Calculated properties

wurtzite gallium nitride, Si-Sc pair (Si_Ga–Sc_Ga), charge +1, C1 symmetry, local vibrational mode: the 4th highest of 7, mainly a stretch of N-Si by r2SCAN (remark: may lie within the host's longitudinal optical band) → harmonic frequency ω 762 cm-1, ω_harm (defect ²⁸Si → ³⁰Si) 757 cm-1, harmonic LVM frequency for ¹⁵N instead of ¹⁴N at one nitrogen located 1.79 Å from the defect silicon 750 cm-1
pristine Mo(110), band of the rock of CH3 bonded to three Mo (the lower in wavenumber of 2 such; one mode per cell) at the reacting site after the step OMe* → O* + CH3* (earlier: OMe is adsorbed alone), 1.1 nm² cell by rev-vdW-DF2 (remark: such values missed their lab check in r2SCAN+rVV10; the product may have lower forms) → harmonic frequency ω 504 cm-1
pristine Ru(0001), band of the C-C stretch of CH3 bonded to C (the lower in wavenumber of 2 such; one mode per cell) at the reacting site after the step AlMe2(OiPr) → AlMe(OiPr)* + Me*, 1.0 nm² cell by rev-vdW-DF2 (remark: such values missed their lab check in r2SCAN+rVV10; the product may have lower forms) → harmonic frequency ω 820 cm-1
Si(100)-(2×1), with one H on each dimer atom, band of the Si-H stretch of SiH bonded to three Si (4 modes per cell) at the reacting site before the step Si-H* + Mo(NtBu)2(NMe2)2 → Si-Mo(NtBu)2(NMe2)* + HNMe2, 1.2 nm² cell by r2SCAN+rVV10 → intensity-weighted mean harmonic frequency 2157 cm-1, anharmonic frequency (Morse estimate) 2076 cm-1, harmonic frequency ω of the deuterated analog (D for H) 1552 cm-1
hydroxylated (101) face of α-cristobalite SiO₂ with 4.9 OH nm⁻² present as single silanols, band of the rock of CH3 bonded to Si (the highest in wavenumber of 3 such; 3 modes per cell) at the reacting site before the step O-SiMe3* + ZnEt2 → O-ZnEt* + SiMe3Et (earlier: SiMe3(NMe2) binds at O-H and loses NMe2 as HNMe2), 1.6 nm² cell by r2SCAN+rVV10 (remark: such values missed their lab check in r2SCAN+rVV10) → intensity-weighted mean harmonic frequency 857 cm-1, harmonic frequency ω of the deuterated analog (D for H) 751 cm-1
zinc-blende indium phosphide, Se-P pair (Se_P–P_In), charge +1, C3v symmetry, local vibrational mode: the highest of 5, 2-fold degenerate by r2SCAN → harmonic frequency ω 389 cm-1, harmonic frequency calculated in the 64-atom host supercell with one k-point 387 cm-1
tetragonal germanium dioxide, H-As pair (Hᵢ–As_Ge), charge 0, C1 symmetry, local vibrational mode: the highest of 2, mainly a stretch of O-H by HSE06 at r2SCAN's lattice → harmonic frequency ω 3506 cm-1
hydroxylated monoclinic HfO2(001), with 7.6 bridging OH per nm², band of the O-H stretch of weakly hydrogen-bonded OH bonded to two Hf (one mode per cell) at the reacting site before the step O-H* + (O)2HfCl2* → (O)3HfCl* + HCl (earlier: HfCl4 binds at O-H and loses Cl as HCl, then the grafted group loses Cl as HCl to another O-H; one surface proton had also moved), 1.1 nm² cell by rev-vdW-DF2 (remark: such values missed their lab check in r2SCAN+rVV10) → harmonic frequency ω 3652 cm-1
alpha-tin monoxide (No. 129), N-In pair (N_O–In_Sn), charge -1, Cs symmetry, local vibrational mode: the 2nd highest of 2, mainly a stretch of Sn-N by HSE06 at r2SCAN's lattice (remark: its lab check passed, but had no case like this; may lie within the host's longitudinal optical band) → harmonic frequency ω 573 cm-1
zinc-blende GaAs (F-43m), C on As's site next to Ga on As's site, charge -1, Cs symmetry, local vibrational mode: the 2nd highest of 3 by RPBE at r2SCAN's lattice (remark: the structure may be metastable in r2SCAN; may depend on the cell's size and k-points) → harmonic frequency ω 563 cm-1
hydroxylated anatase TiO₂(001) surface (4.7 terminal OH/nm²), band of the bend of OH bonded to Ti (mixed with the Ti-O stretch of OH bonded to Ti; the 4th highest in wavenumber of 4 such; one mode per cell), 1.3 nm² cell by rev-vdW-DF2 (remark: such values missed their lab check in r2SCAN+rVV10; the real surface's full reconstruction is left out; less sure, as it couples to atoms that were held) → harmonic frequency ω 604 cm-1
β-Si3N4(0001) with 6.0 NH2 and 6.0 NH per nm², band of the scissor of NH2 bonded to Hf and Si (one mode per cell) at the reacting site after the step N-Hf(NH2)(NMe2)2* + NH3 → N-Hf(NH2)2(NMe2)* + HNMe2 (earlier: Hf(NMe2)4 binds at N-H and loses NMe2 as HNMe2, then NH3 replaces the grafted group's NMe2 with NH2, releasing HNMe2), 1.5 nm² cell by rev-vdW-DF2 (remark: such values missed their lab check in r2SCAN+rVV10; the product may have lower forms) → harmonic frequency ω 1526 cm-1
hydroxyl-covered (0001) face of alpha-Al₂O₃ with 15.3 bridged OH groups/nm², band of the Al-O stretch of OH bonded to two Al (mixed with the Al-O stretch of OH bonded to two Al and Ti; the lower in wavenumber of 2 such; one mode per cell) at the reacting site after the step O-SiMe3* + TiCl4 → O-TiCl3* + SiMe3Cl (earlier: SiMe3(NMe2) binds at O-H and loses NMe2 as HNMe2), 1.4 nm² cell by PBEsol (remark: such values missed their lab check in r2SCAN+rVV10; the product may have lower forms; less sure, as it couples to atoms that were held) → harmonic frequency ω 616 cm-1
4H-silicon carbide, substitutional Mg on the Si site, 4H polytype, charge +1, C3v symmetry, local vibrational mode: the highest of 3, mostly of atoms other than the defect's Mg, 2-fold degenerate, in a phonon gap by r2SCAN (remark: its lab check passed, but had no case like this) → harmonic frequency ω 662 cm-1, wavenumber ν̃ in the harmonic approximation from the smaller displacement set of the XC functional comparison 665 cm-1, harmonic wavenumber ν̃ of the ²⁶Mg-labelled defect (²⁶Mg replacing ²⁴Mg) 660 cm-1
bare amorphous InGaZnO₄, loss peak (mostly the symmetric C-H stretch of CH3 bonded to Al; the lower in wavenumber of 2 such) in the infrared difference spectrum (after less before, reacting groups only, field normal to the surface, 20 cm-1 line width) of the step AlMe2* → AlMe* + Me* (earlier: AlMe3 monomer dissociates at its bond to Me), 1.2 nm² cell by r2SCAN+rVV10 (remark: such values missed their lab check in r2SCAN+rVV10; one small patch, and a learned potential made the glass; the product may have lower forms) → harmonic frequency ω 2945 cm-1
cuprite (cuprous oxide), H-N pair (Hᵢ–N_O), charge 0, Cs symmetry, local vibrational mode: the 3rd highest of 5, a bend or wag of H across its bond to N by RPBE at r2SCAN's lattice (remark: the structure may be metastable in r2SCAN) → harmonic frequency ω 791 cm-1